Formula  Space group  Case  Theory  Result  measured
YGaN2  P3m1  biaxial ε∥ = -1.2%, (0001) plane  PBEsol  min. optical phonon freq. at Γ (imag. as negative) 114.3 cm-1; average high-frequency dielectric constant 7.247  -
rutile germanium oxide  -  uniaxially strained by +1.6% along [100], zero transverse strain  SevenNet-l3i5 (machine-learned potential)  min. optical phonon freq. at Γ (imag. as negative) 162.6 cm-1  -
Ca2HfRuO6  P4/mmm  -  SevenNet-0 (machine-learned potential)  min. optical phonon freq. at Γ (imag. as negative) -135.4 cm-1  -
SiSn  P-3m1  -  PBE  min. optical phonon freq. at Γ (imag. as negative) 52.51 cm-1  -
GaAlP2  P-4m2  +2% biaxial strain in the (001) plane  PBE  min. optical phonon freq. at Γ (imag. as negative) 125.7 cm-1; average high-frequency dielectric constant 9.503; long-wavelength index of refraction (isotropic average) 3.083  -
hcp Ru  P63/mmc  at 6 GPa  EAM (force field)  min. optical phonon freq. at Γ (imag. as negative) 149.1 cm-1  -
RbF  Fm-3m  +2% uniaxial strain along [110], other dimensions held  LDA  min. optical phonon freq. at Γ (imag. as negative) 158.6 cm-1; average high-frequency dielectric constant 2.211; long-wavelength index of refraction (isotropic average) 1.487  unstrained RbF (Fm-3m): electronic permittivity 1.93 (square of refractive index), refractive index 1.346 (at 10000 nm)
ZnGeN2 (zinc germanium nitride)  R3m  [11-20]–[1-100] shear strain: +0.75%  PBE  min. optical phonon freq. at Γ (imag. as negative) 120.3 cm-1  -
Al2CS  R3m  biaxial ε∥ = -2.4%, (0001) plane  PBE  min. optical phonon freq. at Γ (imag. as negative) 142.6 cm-1; average high-frequency dielectric constant 7.004  -
GeSi2  I-4m2  +1% biaxial strain in the (001) plane  LDA  min. optical phonon freq. at Γ (imag. as negative) 95.38 cm-1  -
KLiTaNbO6  C2  -  PBE  min. optical phonon freq. at Γ (imag. as negative) 60.71 cm-1  -
HfSeS  P-3m1  +3% biaxial strain parallel to (0001), zero out-of-plane strain  PBE+D3(BJ)  min. optical phonon freq. at Γ (imag. as negative) 14.94 cm-1  -
K2NaCl3  P-3m1  +1.5% biaxial strain in the (0001) plane, other dimensions held  PBEsol  min. optical phonon freq. at Γ (imag. as negative) 72.52 cm-1; average high-frequency dielectric constant 2.427; long-wavelength index of refraction (isotropic average) 1.558; birefringence (ne − no) 0.003  -
fluorite TiO2  Fm-3m  -  PET-OMat-S (machine-learned potential)  min. optical phonon freq. at Γ (imag. as negative) -48.48 cm-1  -
Ta4GeC3  P-43m  -  WC  min. optical phonon freq. at Γ (imag. as negative) 94.49 cm-1  -
Li2MnCoP2  P-4m2  -  r2SCAN+rVV10  min. optical phonon freq. at Γ (imag. as negative) 243.2 cm-1  -
MoRu2Ni2Al4  P3m1  -  PET-OMat-S (machine-learned potential)  min. optical phonon freq. at Γ (imag. as negative) 76.29 cm-1  -
SnSe2 (tin(IV) selenide)  -  nanosheet, strained +0.5% along both in-plane axes  SevenNet-0 (machine-learned potential)  min. optical phonon freq. at Γ (imag. as negative) 107.7 cm-1  -
TaNb2WB4  R3m  -  PET-OMAD-S (machine-learned potential)  min. optical phonon freq. at Γ (imag. as negative) 107.2 cm-1  -
Sc2LaAlO6  R3  -  MACE-MPA-0 (machine-learned potential)  min. optical phonon freq. at Γ (imag. as negative) 79.78 cm-1  -
ordered Sc0.75In0.25N  R-3m  -  PBEsol  min. optical phonon freq. at Γ (imag. as negative) 109.3 cm-1; average high-frequency dielectric constant 10.05; long-wavelength index of refraction (isotropic average) 3.171  -
cubic lead zirconium oxide  Pm-3m  P = 8 GPa  PBEsol  min. optical phonon freq. at Γ (imag. as negative) -141.0 cm-1  -
NaLaZr2O6  Pmm2  -  PBE  min. optical phonon freq. at Γ (imag. as negative) 51.14 cm-1  -
CsCl-type TiRu  -  +1.6% biaxial strain parallel to (110), zero out-of-plane strain  PBEsol  min. optical phonon freq. at Γ (imag. as negative) 208.8 cm-1  -
Li4Zn2SiGeO8  Pm  -  MACE-MPA-0 (machine-learned potential)  min. optical phonon freq. at Γ (imag. as negative) 100.6 cm-1  -
HgFeAl4Se8  F-43m  -  MACE-MPA-0 (machine-learned potential)  min. optical phonon freq. at Γ (imag. as negative) 55.34 cm-1  -
PtCu  P4/mmm  P = 12 GPa  PBEsol  min. optical phonon freq. at Γ (imag. as negative) 192.7 cm-1  -
HfNBr (hafnium nitride bromide)  -  nanosheet  PBEsol  min. optical phonon freq. at Γ (imag. as negative) 47.92 cm-1  -
Ni2PtPd  P4/mmm  -  MACE-MPA-0 (machine-learned potential)  min. optical phonon freq. at Γ (imag. as negative) 94.66 cm-1  -
In2GaAlO6  P-6m2  at 6 GPa  SevenNet-l3i5 (machine-learned potential)  min. optical phonon freq. at Γ (imag. as negative) 87.45 cm-1  -
MoPt  P4/mmm  -  PET-OMAD-S (machine-learned potential)  min. optical phonon freq. at Γ (imag. as negative) 134.9 cm-1  -
ilmenite CdTiO3  R-3  -  PBE  min. optical phonon freq. at Γ (imag. as negative) 104.8 cm-1  -